Q: What does rev-vdW-DF2 give for the band of the rock of CH3 bonded to Si (mixed with the wag of SiH2 bonded to C and Ge; 2 modes per cell) at the reacting site after the step SiH3CH3(g) → SiH2CH3* + H* (at two bonded surface atoms (bare Ge and bare Ge)) on Si(110) covered with hydrogen except at the reacting site (simulation cell of 1.3 nm²) (remark: the product may have lower forms)?
A: The intensity-weighted ⟨ν̃_harm⟩ is 845 cm^-1.

Q: What does r²SCAN+rVV10 give for HfO2 (polar orthorhombic, No. 29) doped with Ba and W on 6.25% and 6.25% of the cation sites respectively (no applied stress, one quasirandom Hf28Ba2W2O64 supercell, single-domain homogeneous reversal, Pbcm-mediated, O crossing from one side of the cation planes to the other) (remark: not checked against measurements)?
A: The barrier height for polarization switching is 124.6 meV per formula unit, the energy difference between the reversed and initial states at fixed dopant positions is 1.9 meV per formula unit and the c-axis spontaneous polarization, half the polarization change on switching is 73.9 μC cm⁻².

Task: estimate the DFT (r2SCAN) result for He interstitial at the C-core 90° basal Shockley partial dislocation in carborundum (space group P6_3mc, No. 186) (4H polytype, Burgers vector 1/3⟨1-100⟩, line along ⟨11-20⟩, glide plane (0001), core structure: glide set, with the double-period reconstruction, one defect per 12.3 Å of line) (remark: this method missed its lab check in Si).
Answer: binding energy to the dislocation in charge state 0 (positive = attractive) 0.63 eV

Q: What does DFT (r2SCAN) give for an O atom (neighbours Ga at 1.87 Å (which has 4 O), Ga at 1.87 Å (4 O), Ga at 2.27 Å (5 O); 2.55 Å from the defect) at an O vacancy holding one H (charge 0; as H on metal; the missing O was bonded to 3 Ga; nearest metals Ga at 2.1 Å, Ga at 2.3 Å, Ga at 2.5 Å, Ga at 3.2 Å and In at 3.4 Å) in amorphous In-Ga mixed oxide with a molar In-to-Ga ratio of 1:5 (remark: not checked against measurements; a learned potential made the glass; this form is never the stable one in HSE06)?
A: The one-third of the trace of the ¹⁷O hyperfine tensor is -78.0 MHz, the smallest-magnitude principal value of the ¹⁷O hyperfine tensor is -66.0 MHz, the intermediate-magnitude ¹⁷O A-tensor principal component is -66.0 MHz and the ¹⁷O hyperfine coupling Azz (largest-magnitude principal value) is -103 MHz.

Task: estimate the DFT (r2SCAN) result for the Be-H pair (Be_{Ga}–H_{i}) in CuAu-type InGaAs2 (In and Ga in alternate (001) planes (the real alloy is mostly random), charge 0, Cs symmetry, local vibrational mode: the 3rd highest of 6) (remark: the cell may be too small; less sure, as it changed much with one k-point).
Answer: Δω_harm (H→D at the defect) -2.9 cm^-1 and ν(H)/ν(D) (harmonic, H → D at the defect) 1.006

Task: estimate the r²SCAN+rVV10 result for the reaction O-H* + InEt3 → O-InEt2* + C2H6 (first ligand exchange) on hydroxylated α-Al2O3(0001), with 15.3 bridging OH per nm² (simulation cell of area 1.37 nm²).
Answer: saddle-point distance R(H···C) of the bond formed in the reaction 1.33 Å, saddle-point distance R(In···O) of the bond formed in the reaction 3.03 Å, saddle-point distance R(O···H) of the bond broken in the reaction 1.35 Å, saddle-point distance R(In···C) of the bond broken in the reaction 2.48 Å and lower bound for the imaginary frequency ν‡ at the saddle point 1112 cm^-1

Q: What does PBEsol ΔSCF on r²SCAN+rVV10 geometries give for an N atom (bonded to 2 C and Hf; N-C 1.44 to 1.46 Å, N-Hf 2.03 Å) of intact adsorbed HfCp(NMe2)3 on non-crystalline SiO2 carrying 4.1 fluorine atoms per nm² of surface (areal coverage of 0.69 per square nanometer) (remark: its lab check passed, but had no case like this; one small patch, and a learned potential made the glass; the surface is metastable, as it has a lower form)?
A: The N 1s binding energy (referenced to the vacuum level of the adsorbate-free surface, calibrated to one measured line) is 403.77 eV.

Q: What does r²SCAN on HSE06 geometries give for the C-Mg pair (C_{O}–Mg_{Hf}) in hafnium zirconate (space group Pc, No. 7) (polar orthorhombic phase, Hf and Zr in alternate (001) planes, charge -1, spin 1/2, on the O site with 2 Hf and 1 Zr at a mean 2.11 Å, about C1 symmetry, nucleus: O with 2 Zr at 2.10 to 2.21 Å, 1 Mg at 2.17 Å and 1 Hf at 2.18 Å, 2.75 Å from the atom with the most spin)?
A: The eQV_zz/h at the ¹⁷O nucleus is 1.42 MHz and the net unpaired spin inside the atomic Voronoi polyhedron is 0.043 electrons.